Task: estimate the r2SCAN+rVV10//rev-vdW-DF2 result for the Ti(CH$_{3}$)(NH)Cl$_{3}$* fragmentation step giving Ti(NH)Cl$_{3}$* + CH$_{3}$* on a TiN(100) slab with an N/Ti mixed termination (remark: this method puts whole depositions too far uphill).
Answer: surface reaction energy ΔE, each adsorbate in its own cell -0.53 eV

Task: estimate the B2GP-PLYP-D3(BJ)//ωB97X-D3(BJ) result for the gas-phase DEA pathway of Co(SiH$_{3}$)(CO)$_{4}$ with Co(CO)$_{4}$⁻ as the ionic fragment and SiH$_{3}$ as the neutral fragment (remark: not checked against measurements; the double hybrid and the other functionals disagree).
Answer: thermochemical onset at 0 K -1.90 eV

Task: estimate the optB88-vdW//rev-vdW-DF2 result for AlHF* → AlH* + F* on the Al-terminated Al$_{3}$Ta(110) surface (remark: the same calculation in rev-vdW-DF2 missed its lab check; the top lies below the separated reactants or products).
Answer: intrinsic activation energy of the surface step, from the adsorbed reactant 0.60 eV

Task: estimate the transition-state theory on rev-vdW-DF2//r2SCAN+rVV10 result for GaCl3 adsorbed on a full inhibitor layer of (dimethylamino)trimethylsilane (bound by SiMe3(NMe2) + H* → SiC3H9* + C2H7N; 2.7 per nm²) on amorphous Al$_{2}$O$_{3}$ with 7.2 OH/nm² (1.11 nm² of surface per supercell) (remark: not checked against measurements; one patch of a glass that a learned potential made; the slab has a lower form; with estimated vibrations).
Answer: Arrhenius desorption activation energy of the intact molecule at 250 °C 1.08 eV, log10 of the molecular desorption rate constant in s⁻¹ at 150 °C 5.2, log10 of the molecular desorption rate constant in s⁻¹ at 250 °C 7.7 and log10 of the molecular desorption rate constant in s⁻¹ at 350 °C 9.3

Q: What does a collision-limit estimate on r2SCAN-D4//PBE0-D3(BJ) give for the gas-phase reaction GeCl2(OH2) → GeCl2 + H2O (remark: not checked against measurements)?
A: The log10(k∞,max/s⁻¹) at 200 °C is 10.5, the log10(k∞,max/s⁻¹) at 300 °C is 11.6 and the log10(k∞,max/s⁻¹) at 400 °C is 12.3.

Q: What does rev-vdW-DF2 give for CH$_{2}$CNHCH$_{2}$ adsorbed on the Ni (111) facet (remark: this method missed its lab check)?
A: The E$_{form}$ (ref. CH$_{4}$(g), NH$_{3}$(g), H$_{2}$(g)) is 3.17 eV.

Task: estimate the r2SCAN+rVV10 with PBEsol's Born charges and ε∞ result for CaZrO$_{3}$ perovskite (Pnma cell relaxed at zero pressure then held fixed, pseudocubic frame with a ≤ b ≤ c, single-domain state at 0 K) (remark: not checked against measurements).
Answer: a-axis relative permittivity between −1 and +1 MV/cm 49.1, induced polarization along the a axis at E = 1 MV/cm 4.26 μC cm⁻² and energy storage density (ESD) for a field of 1 MV/cm parallel to a 2.11 J/cm³

Task: estimate the ωB97M-V//ωB97X-D3(BJ) result for gaseous HOCO (name: hydroxyformyl radical).
Answer: energy of the optimised cation relative to the vertically ionised molecule -2.17 eV and energy change on structural relaxation of the anion after vertical electron attachment -0.57 eV

Task: estimate the scalar-relativistic ωB97M-V result for an isolated neutral C–Mn atom pair (ΔE = E$_{pair}$ − ΣE_atom, lowest electronic state identified) (remark: not checked against measurements).
Answer: interaction potential at an internuclear distance of 0.1 Å 10766.1 eV, interaction potential at an internuclear distance of 0.125 Å 7521.1 eV, interaction potential at an internuclear distance of 0.15 Å 5499.6 eV, interaction potential at an internuclear distance of 0.2 Å 3171.2 eV, interaction potential at an internuclear distance of 0.25 Å 1958.2 eV and interaction potential at an internuclear distance of 0.3 Å 1282.3 eV

Task: estimate the r2SCAN+rVV10 result for AlMe2Cl adsorbed on amorphous Ta2O5 with 4.7 OH per nm² (adsorbed without dissociation, 0.79/nm²) (remark: one small patch, and a learned potential made the glass; the surface is metastable, as it has a lower form).
Answer: min. d(Cl–Ta), adsorbate Cl to surface Ta 2.78 Å, min. d(Al–O), adsorbate Al to surface O 1.83 Å, largest change in aluminum-chlorine bond length on adsorption 0.162 Å and largest change in aluminum-carbon bond length on adsorption 0.026 Å

Q: What does PBEsol on HSE06 geometries give for the oxygen self-interstitial paired with a hydrogen interstitial defect in indium gallium zinc oxide (InGaZnO$_{4}$) (space group P2/m) (Ga and Zn ordered in rows, charge 0, spin 1/2, about C1 symmetry, nucleus: O with 1 H at 0.97 Å, 1 Ga at 1.86 Å and 2 Zn at 1.97 to 2.20 Å, part of the defect, 2.23 Å from the atom with the most spin) (remark: this charge is never the stable one)?
A: The isotropic hyperfine interaction with the oxygen-17 nucleus is -28.6 MHz, the anisotropic part b of the ¹⁷O hyperfine interaction (A∥ = a$_{iso}$ + 2b) is -27.7 MHz, the electric quadrupole interaction constant eQV_zz/h of O-17 is -4.30 MHz and the local spin population from Voronoi analysis is 0.150 electrons.

Task: estimate the PBEsol ΔSCF on r2SCAN+rVV10 geometries result for a Si atom (in H2ISi; bonded to 2 H and I, and to Ge of the surface) of reacted SiH2I2 (split into H2ISi (on Ge) and I (on Ge)) on pristine p(2×2)-reconstructed Ge(100) with buckled dimers (θ = 0.78 nm⁻²) (remark: not checked against measurements; other products may be lower; less sure, as electrons probably drifted into a level that the hole pulls down).
Answer: Si 2p3/2 binding energy shift with respect to Si bound to 2 H and 2 I atoms in gaseous SiH$_{2}$I$_{2}$ -2.46 eV

Q: What does harmonic transition-state theory on rev-vdW-DF2 give for the dissociation of adsorbed CH$_{2}$ into adsorbed CH and H on C-precovered Ir(111) (3.9 C atoms per nm²) (slab area 1.03 × 10⁻¹⁴ cm² per cell) (remark: this method missed its lab check on clean surfaces' barriers; an adsorbed state may be short-lived; the search may have missed a lower arrangement of the layer)?
A: The log10 of the forward rate constant in s⁻¹ at 200 °C is 13.0, the log10 of the forward rate constant in s⁻¹ at 300 °C is 13.1 and the log10 of the forward rate constant in s⁻¹ at 400 °C is 13.1.

Task: estimate the PBE0-D3(BJ)/SMD//B3LYP-D4 result for Si-N bond breaking by F⁻(aq) in SiBN modeled as a Si(NH$_{2}$)$_{3}$-NHBH$_{2}$ cluster (associative pathway, 3 additional explicit waters, etchant concentration 1 mol/L) (remark: this method missed its lab check).
Answer: G(reactant complex) − G(separated reactants) at 25 °C 21.0 kJ mol⁻¹, activation free energy from the separated reactants to the first transition state (Si–F bond formation) at 25 °C 68.4 kJ mol⁻¹, free energy ΔG of the reaction intermediate referenced to infinitely separated reactants (adduct, 25 °C) 39.3 kJ mol⁻¹, G$_{rel}$ of transition state 2 (H transfer and Si–N bond rupture, 25 °C, zero at the isolated reactants) 109.0 kJ mol⁻¹ and free energy of the product complex with respect to the isolated reactants at 25 °C -9.0 kJ mol⁻¹

Q: What does r2SCAN + Landauer transport give for Mn at the Σ11 STGB (boundary plane (113), tilt axis [1$\bar{1}$0]) in fcc Rh (substitutional (Rh replaced), solute loading 2.78 atoms per nm²) (remark: this method missed its lab check on pure metals' clean boundaries; what a magnetic solute adds depends strongly on the functional; may not be converged)?
A: The spin-up RA product is 0.521 fΩ m² and the RA of the spin-down channel alone is 0.620 fΩ m².

Q: What does B3LYP-D4/C-PCM with no outer waters give for [In(C$_{3}$H$_{2}$O$_{4}$)(OH)(H$_{2}$O)$_{3}$](aq) (octahedral, singlet, ligand bound by 2 carboxyl O; ligand, in any protonation state: malonate)?
A: The shortest In–O(carboxyl) bond length is 2.142 Å, the longest bond distance between In and a carboxyl O of the ligand is 2.156 Å, the In–OH bond length is 2.053 Å, the minimum In–O(H2O) bond distance is 2.289 Å and the longest In–OH2 bond length is 2.294 Å.